DFT results

amorphous SiO$_2$ surface with Si-CH$_3$ species at an areal density of 4.1 nm⁻², C atom (in C5H2F6O2; bonded to 3 F and C; one of 2 alike) of reacted hexafluoroacetylacetone (enol) (turned into C6H5F6O2 (with CH3 from the slab, on Si)), areal coverage of 0.69 per square nanometer; PBEsol ΔSCF on r²SCAN+rVV10 geometries (remark: not checked against measurements; one small patch, and a learned potential made the glass; other products may be lower); C 1s BE shift relative to the C site in gaseous H(hfac) with bonds to 3 F and C and heavy-atom neighbors at 1.34, 1.34, 1.34 and 1.52 Å: -1.76 eV
clean monoclinic HfO$_2$(001) slab, C atom (bonded to 2 O and C, and to O of the surface) of intact adsorbed acetic acid, areal coverage of 0.95 per square nanometer; HSE06 ΔSCF on r²SCAN+rVV10 geometries (remark: not checked against measurements; the surface is metastable, as it has a lower form; at best metastable, as a reacted form is lower; a bond of the surface opens); C 1s binding energy shift relative to C bonded to 2 O and C in gas-phase AcOH: -0.13 eV
hydroxylated α-Al2O3(0001), with 15.3 bridging OH per nm², C atom (in a molecule with no bond to the surface; bonded to 3 F and C; one of 2 alike) of intact adsorbed hexafluoroacetylacetone (enol), coverage 0.73 per nm²; HSE06 ΔSCF on r²SCAN+rVV10 geometries (remark: not checked against measurements; at best metastable, as a reacted form is lower; less sure, as electrons probably drifted into a level that the hole pulls down); C 1s BE shift relative to the C site in gaseous H(hfac) with bonds to 3 F and C and heavy-atom neighbors at 1.32, 1.34, 1.35 and 1.54 Å: -1.00 eV
clean Ru(0001), C atom (bonded to 2 H and 2 C; one of 2 alike) of intact adsorbed tricarbonyl(1,3-cyclohexadiene)ruthenium, areal coverage of 0.99 per square nanometer; r²SCAN ΔSCF on r²SCAN+rVV10 geometries (remark: not checked against measurements; at best metastable, as a reacted form is lower; a charge-transfer final state, so the main line may lie higher); core-level C 1s binding-energy shift (relative to C bonded to 2 H and 2 C in gaseous Ru(chd)(CO)3, after adding the adsorbate-free surface's work function): -0.87 eV; final-state (screening) part of the C 1s shift (relative to C bonded to 2 H and 2 C in gaseous Ru(chd)(CO)3, after adding the adsorbate-free surface's work function): -1.52 eV
(OH + H)/Si(100)-(2×1) (one pair per dimer, all OH on one side of the row), C atom (in a molecule with no bond to the surface; bonded to 3 H and O) of intact adsorbed MeOH, areal coverage of 0.85 per square nanometer; HSE06 ΔSCF on r²SCAN+rVV10 geometries (remark: not checked against measurements); C 1s CLS (reference: C bonded to 3 H and O in gas-phase MeOH): -1.63 eV
O-covered Mo(110) (0.50 ML, threefold sites, 2×1), C atom (bonded to H, C and S; one of 2 alike) of intact adsorbed thiophene, areal coverage of 0.89 per square nanometer; r²SCAN ΔSCF on r²SCAN+rVV10 geometries (remark: not checked against measurements); core-level C 1s binding-energy shift (relative to C bonded to H, C and S in gaseous thiophene, after adding the adsorbate-free surface's work function): -1.14 eV; initial-state part of the C 1s shift (relative to C bonded to H, C and S in gaseous thiophene, after adding the adsorbate-free surface's work function): 1.21 eV; final-state (screening) part of the C 1s shift (relative to C bonded to H, C and S in gaseous thiophene, after adding the adsorbate-free surface's work function): -2.35 eV